Simulation summary

full-Heusler YPd$_2$Pb, r2SCAN structure
functional: LAK
remark: the lattice has imaginary phonons at 295 K in one or more functionals
G/A (ballistic) across (001): 0.557 ×10¹⁵ S/m²
G/A (ballistic) across (110): 0.552 ×10¹⁵ S/m²
G/A (ballistic) across (111): 0.565 ×10¹⁵ S/m²

B33 ZrPt, r2SCAN structure, axes a < c < b
functional: PBEsol
remark: the lattice has imaginary phonons at 295 K in one or more functionals
G/A (ballistic) across (001): 0.358 ×10¹⁵ S/m²
G/A (ballistic) across (100): 0.497 ×10¹⁵ S/m²
G/A (ballistic) across (010): 0.393 ×10¹⁵ S/m²
G/A (ballistic) across (110): 0.491 ×10¹⁵ S/m²
G/A (ballistic) across (101): 0.481 ×10¹⁵ S/m²
G/A (ballistic) across (011): 0.357 ×10¹⁵ S/m²

ZrBeSi [P6$_3$/mmc, No. 194], r2SCAN structure
functional: HSE06
G/A (ballistic) across (0001): 0.172 ×10¹⁵ S/m²
G/A (ballistic) across (10$\bar{1}$0): 0.165 ×10¹⁵ S/m²
G/A (ballistic) across (11$\bar{2}$0): 0.163 ×10¹⁵ S/m²
G/A (ballistic) across (10$\bar{1}$1): 0.167 ×10¹⁵ S/m²

B33 HfPt [Cmcm, No. 63], r2SCAN structure, axes a < c < b
functional: LAK
remark: the lattice has imaginary phonons at 295 K in one or more functionals
G/A (ballistic) across (111): 0.486 ×10¹⁵ S/m²

Sr$_2$Pd$_2$Al [Fdd2, No. 43], r2SCAN structure, axes c < a < b
functional: HSE06
G/A (ballistic) across (001): 0.186 ×10¹⁵ S/m²
G/A (ballistic) across (100): 0.203 ×10¹⁵ S/m²
G/A (ballistic) across (010): 0.292 ×10¹⁵ S/m²
G/A (ballistic) across (110): 0.230 ×10¹⁵ S/m²
G/A (ballistic) across (101): 0.199 ×10¹⁵ S/m²
G/A (ballistic) across (011): 0.209 ×10¹⁵ S/m²

NiAs-type CuSn [P6$_3$/mmc, No. 194], r2SCAN structure
functional: LAK
G/A (ballistic) across (0001): 0.779 ×10¹⁵ S/m²
G/A (ballistic) across (10$\bar{1}$0): 0.810 ×10¹⁵ S/m²
G/A (ballistic) across (11$\bar{2}$0): 0.809 ×10¹⁵ S/m²
G/A (ballistic) across (10$\bar{1}$1): 0.783 ×10¹⁵ S/m²

LuCoGe2 [Cmcm], r2SCAN structure, axes a < c < b
functional: HSE06
G/A (ballistic) across (111): 0.662 ×10¹⁵ S/m²

CaZn$_2$Ge$_2$ [I4/mmm, No. 139], r2SCAN structure
functional: r2SCAN + spin-orbit coupling
G/A (ballistic) across (001): 0.281 ×10¹⁵ S/m²
G/A (ballistic) across (100): 0.322 ×10¹⁵ S/m²
G/A (ballistic) across (110): 0.323 ×10¹⁵ S/m²
G/A (ballistic) across (101): 0.320 ×10¹⁵ S/m²
G/A (ballistic) across (111): 0.322 ×10¹⁵ S/m²

MgCuSn [F$\bar{4}$3m, No. 216], r2SCAN structure
functional: LAK
G/A (ballistic) across (001): 0.702 ×10¹⁵ S/m²
G/A (ballistic) across (110): 0.685 ×10¹⁵ S/m²
G/A (ballistic) across (111): 0.713 ×10¹⁵ S/m²

Zr$_2$CuGe$_4$ [Cmcm, No. 63], r2SCAN structure, axes c < a < b
functional: LAK
G/A (ballistic) across (111): 0.345 ×10¹⁵ S/m²

Rh$_5$B$_4$ [P6$_3$/mmc, No. 194], r2SCAN structure
functional: r2SCAN + spin-orbit coupling
G/A (ballistic) across (0001): 0.460 ×10¹⁵ S/m²
G/A (ballistic) across (10$\bar{1}$0): 0.444 ×10¹⁵ S/m²
G/A (ballistic) across (11$\bar{2}$0): 0.453 ×10¹⁵ S/m²
G/A (ballistic) across (10$\bar{1}$1): 0.446 ×10¹⁵ S/m²

Li$_2$La$_2$Ge$_3$ [Cmcm, No. 63], r2SCAN structure, axes a < c < b
functional: r2SCAN + spin-orbit coupling
G/A (ballistic) across (001): 0.107 ×10¹⁵ S/m²
G/A (ballistic) across (100): 0.106 ×10¹⁵ S/m²
G/A (ballistic) across (010): 0.0536 ×10¹⁵ S/m²
G/A (ballistic) across (110): 0.105 ×10¹⁵ S/m²
G/A (ballistic) across (101): 0.108 ×10¹⁵ S/m²
G/A (ballistic) across (011): 0.103 ×10¹⁵ S/m²

MoNi$_3$ [Pmmn, No. 59], r2SCAN structure, axes a < c < b
functional: r2SCAN + spin-orbit coupling
G/A (ballistic) across (001): 0.387 ×10¹⁵ S/m²
G/A (ballistic) across (100): 0.457 ×10¹⁵ S/m²
G/A (ballistic) across (010): 1.17 ×10¹⁵ S/m²
G/A (ballistic) across (110): 0.808 ×10¹⁵ S/m²
G/A (ballistic) across (101): 0.450 ×10¹⁵ S/m²
G/A (ballistic) across (011): 0.810 ×10¹⁵ S/m²

K$_2$Cu$_5$Te$_5$ [Cmcm, No. 63], r2SCAN structure, axes a < b < c
functional: r2SCAN
remark: without dispersion, so weakly bound layers or chains may lie too far apart
G/A (ballistic) across (111): 0.264 ×10¹⁵ S/m²

YVB4 [Pbam], r2SCAN structure, axes c < a < b
functional: r2SCAN
G/A (ballistic) across (001): 0.207 ×10¹⁵ S/m²
G/A (ballistic) across (100): 0.121 ×10¹⁵ S/m²
G/A (ballistic) across (010): 0.173 ×10¹⁵ S/m²
G/A (ballistic) across (110): 0.137 ×10¹⁵ S/m²
G/A (ballistic) across (101): 0.191 ×10¹⁵ S/m²
G/A (ballistic) across (011): 0.206 ×10¹⁵ S/m²

Mo [Im-3m]
functional: r2SCAN + spin-orbit coupling
remark: not checked against measurements
G/A (ballistic) across (001): 1.22 ×10¹⁵ S/m²
G/A (ballistic) across (110): 1.14 ×10¹⁵ S/m²
G/A (ballistic) across (111): 1.19 ×10¹⁵ S/m²
ballistic conductance per area, mean over all planes: 1.19 ×10¹⁵ S/m²

BaGa$_4$ [I4/mmm, No. 139], r2SCAN structure
functional: r2SCAN
G/A (ballistic) across (001): 0.258 ×10¹⁵ S/m²
G/A (ballistic) across (100): 0.428 ×10¹⁵ S/m²
G/A (ballistic) across (110): 0.378 ×10¹⁵ S/m²
G/A (ballistic) across (101): 0.411 ×10¹⁵ S/m²
G/A (ballistic) across (111): 0.373 ×10¹⁵ S/m²

L12 TiIr3 [Pm-3m]
functional: PBEsol
remark: not checked against measurements
G/A (ballistic) across (001): 0.996 ×10¹⁵ S/m²
G/A (ballistic) across (110): 0.963 ×10¹⁵ S/m²
G/A (ballistic) across (111): 0.979 ×10¹⁵ S/m²
ballistic conductance per area, mean over all planes: 0.980 ×10¹⁵ S/m²

ZrOsSi [Pnma], r2SCAN structure, axes b < a < c
functional: LAK
remark: its Fermi surface is small, so slight doping could change this greatly; it has a gap, or nearly one, in some functional, so may be no metal
G/A (ballistic) across (111): 0.0289 ×10¹⁵ S/m²

BaNi2P2 [I4/mmm], r2SCAN structure
functional: r2SCAN + spin-orbit coupling
G/A (ballistic) across (001): 0.364 ×10¹⁵ S/m²
G/A (ballistic) across (100): 0.822 ×10¹⁵ S/m²
G/A (ballistic) across (110): 0.820 ×10¹⁵ S/m²
G/A (ballistic) across (101): 0.799 ×10¹⁵ S/m²
G/A (ballistic) across (111): 0.808 ×10¹⁵ S/m²

SrPtSb [P$\bar{6}$m2, No. 187], r2SCAN structure
functional: LAK
remark: without dispersion, so weakly bound layers or chains may lie too far apart
G/A (ballistic) across (0001): 0.262 ×10¹⁵ S/m²
G/A (ballistic) across (10$\bar{1}$0): 0.495 ×10¹⁵ S/m²
G/A (ballistic) across (11$\bar{2}$0): 0.517 ×10¹⁵ S/m²
G/A (ballistic) across (10$\bar{1}$1): 0.448 ×10¹⁵ S/m²

YCo$_2$Si$_2$ [I4/mmm, No. 139], r2SCAN structure
functional: HSE06
G/A (ballistic) across (001): 0.619 ×10¹⁵ S/m²
G/A (ballistic) across (100): 0.381 ×10¹⁵ S/m²
G/A (ballistic) across (110): 0.365 ×10¹⁵ S/m²
G/A (ballistic) across (101): 0.425 ×10¹⁵ S/m²
G/A (ballistic) across (111): 0.392 ×10¹⁵ S/m²

Pd$_3$Bi$_2$S$_2$ [I2$_1$3, No. 199], r2SCAN structure
functional: HSE06
G/A (ballistic) across (001): 0.250 ×10¹⁵ S/m²
G/A (ballistic) across (110): 0.252 ×10¹⁵ S/m²
G/A (ballistic) across (111): 0.257 ×10¹⁵ S/m²

LuNiGa$_4$ [Cmcm, No. 63], r2SCAN structure, axes a < c < b
functional: LAK
G/A (ballistic) across (111): 0.553 ×10¹⁵ S/m²